Simulation summary

wurtzite-derived Zn<sub>3</sub>MoN<sub>4</sub>(110) / r²SCAN / surface energy γ: 1.0 J/m2
MnPd2Cu5 (Pbam) / r²SCAN / largest atom-resolved magnetic moment: 4.03 μB / net magnetization: 0.00 T / magnitude of the spin polarization at the Fermi level: 0.00 % / energy by which FM order is favored over the best competing order: -37 meV per magnetic atom